Computed values

When B2H6 adsorbed on bare monoclinic HfO2(001) (coverage 0.95 per nm², reacted: split into BH2 (on Hf and O) and BH4 (on Hf), 2 B-H bonds opened) is calculated with ωB97M-V//r2SCAN+rVV10 (remark: not checked against measurements; the surface is metastable, as it has a lower form; other products may be lower), the reactive chemisorption energy, gas-phase reference (negative = exothermic) is -2.58 eV.
We ran PBEsol on HSE06 geometries on the Ge_Zr-N_O complex in m-zirconia (charge 0, spin 1/2, on the O site with 3 Zr at a mean 2.09 Å, about C1 symmetry, nucleus: Zr with 6 O at 2.03 to 2.27 Å and 1 N at 2.28 Å, 2.28 Å from the atom with the most spin) (remark: this charge is never the stable one; the isotropic part is numerically unsure by about 3 MHz; the isotropic part lacks core polarization) and found that its isotropic component of the ⁹¹Zr hyperfine tensor is 12.3 MHz.